Simulation summary

## Hg4Se3S [P-43m]
WC results
remark: doubtful: it includes the strain energy of another functional's geometry
mixing energy relative to HgS and HgSe in the F-43m structure: 3.589 meV per atom

## Hg4SeS3 [P-43m]
PBEsol0 results
remark: doubtful: it includes the strain energy of another functional's geometry
mixing energy relative to HgS and HgSe in the F-43m structure: 3.744 meV per atom

## Hg2SeS [P-4m2]
WC results
remark: doubtful: it includes the strain energy of another functional's geometry
mixing energy relative to HgS and HgSe in the F-43m structure: 4.910 meV per atom